Computed values

compound; space group; system; theory; remark; result
zinc-blende SiGe; -; nearest-neighbor v_{Ge}–Hᵢ pair, an ordered alloy, net spin 0 μB at charge -1 and 1 μB at charge -2; HSE06; "the same atoms are lower as another defect; the spin is unsure; such barriers missed their lab check, and real ones can be far lower"; "classical electron trapping barrier from configuration-coordinate potential energy curves, defect charge -1 before capture 0.00 eV; activation barrier for capture of an electron at charge -1, Marcus model 0.00 eV; activation barrier for capture of a hole at charge -2, Marcus model 1.01 eV"
the reaction N2O* → NO* + N* on Mo(110) precovered with 1.7 PhEt per nm²; -; 1.75 nm² cell, PhEt: ethylbenzene; harmonic transition-state theory on r²SCAN+rVV10//rev-vdW-DF2; "the same calculation in rev-vdW-DF2 missed its lab check on clean surfaces' barriers; the search may have missed a lower arrangement of the layer"; "log10 of the site-normalized backward rate constant in s⁻¹ at unit coverages, 300 °C -12.4; common logarithm of the reaction probability per surface collision from the gas phase at 300 °C, layer blocking not included 0.0"
amorphous indium gallium zinc oxide with an atomic ratio of In:Ga:Zn = 1:3:6; -; Ga atom (bonded to 4 O at 1.82 to 1.89 Å), defect-free, quenched sample 8; LAK on r²SCAN geometries; "such values missed their lab check; a learned potential made the glass"; quadrupole interaction constant C_Q of the ⁷¹Ga nucleus -9.4 MHz
ferroelectric LiNbO3; R3c; Se on O's site; G0W0 from r²SCAN + r²SCAN relaxation energies; "the host's gap is unsure; not converged with the cell's size; not checked against measurements"; (+2/0) charge transition level above the VBM 3.00 eV
monoclinic gallium sesquioxide; -; nearest-neighbor Ti_{Ga}–Oᵢ pair, charge +1, on the Ga site with 6 O at 1.94 to 2.07 Å and the O site with 3 Ga at 1.84 to 1.94 Å, atom: O with 1 O at 1.50 Å, 1 Ti at 2.00 Å and 1 Ga at 2.08 Å, part of the defect; r2SCAN; -; O Bader charge q (ground state) -0.62 e
tetragonal strontium titanium trioxide; -; nearest-neighbor Na_{Sr}–Hᵢ pair, charge 0, atom: O with 1 H at 0.97 Å, 2 Ti at 2.11 Å and 3 Sr at 2.75 to 3.08 Å, 1.0 Å from the defect; r2SCAN; -; "O Bader charge q (ground state) -1.33 e; O Bader charge variation ΔQ with respect to the perfect lattice -0.02 e"
near-interface V_Si in a SiO₂/Si₀.₇₅Ge₀.₂₅(110) stack (Si₀.₇₅Ge₀.₂₅ strained to Si); -; 8.7 Å into the Si0.75Ge0.25 from interface 1, at a site bonded to 4 Si; HSE06; "one site in one model; a nearby site is lower; a lower state of another sort isn't counted; this method missed its lab check"; defect effective U parameter centered on charge state -1 0.06 eV
monoclinic hafnium(IV) oxide; P2₁/c, no. 14; nearest-neighbor Nb_{Hf}–Si_{Hf} pair, net spin 1 μB at charge 0 and 2 μB at charge -1, in a metastable form at charge 0; r2SCAN; "the host also self-traps holes; such barriers missed their lab check, and real ones can be far lower"; "hole capture barrier E_b (classical, CCD, initial charge state q = -1) 2.46 eV; activation barrier for capture of a hole at charge -1, Marcus model 2.42 eV"
reaction Ni(CH2CHCH2)(Cp)* → Ni(Cp)* + CH2CHCH2* on Ni-terminated δ-Ni2Si(100) (axes b < a < c) precovered with 2.9 N(CH3)2 per nm²; -; 1.05 nm² cell; harmonic transition-state theory on r²SCAN+rVV10//rev-vdW-DF2; "the same calculation in rev-vdW-DF2 missed its lab check on clean surfaces' barriers; the surface itself rearranges; the layer rearranges into a higher form than its reference, and a lower one may exist; may be too fast, as any rise to the separated fragments isn't counted"; common logarithm of the reaction probability per surface collision from the gas phase at 300 °C, layer blocking not included -0.1
gaseous Cu(acac)(thf)⁺; -; doublet, cation of: (acetylacetonato)(tetrahydrofuran)copper; ωB97X-D3(BJ); -; "Hirshfeld charge q(Cu) 0.72 e; Hirshfeld charge on the acac ligand -0.04 e; q_Hirshfeld(thf) 0.32 e; Hirshfeld spin density on Cu 0.65; sum of Hirshfeld atomic spin populations over the acac ligand 0.31; Hirshfeld spin population on the tetrahydrofuran ligand 0.04"
amorphous ternary oxide containing gallium and zinc in a mole ratio of 2 to 1; -; "O atom (bonded to 2 Ga and 1 Zn; 2.20 Å from the defect) at an O vacancy (charge +2; the missing O was bonded to 2 Ga and 1 Zn; nearest metals Ga at 1.9 Å, Ga at 2.1 Å, Zn at 2.5 Å, Ga at 3.4 Å and Ga at 3.5 Å)"; HSE06 on r²SCAN geometries; "such values missed their lab check; a learned potential made the glass"; ¹⁷O NMR quadrupolar coupling parameter C_Q 5.84 MHz
solution-phase reaction NH₂OH + SiH(OH)₂(GeH₃) → SiH(OH)₂(ONH₂) + GeH₄ (solvent: water); -; undissociated molecules at 1 mol/L in pure water, no explicit solvent; PBE0-D3(BJ)/SMD//B3LYP-D4; checked against only a few measurements; ΔG at 25 °C -82.7 kJ mol⁻¹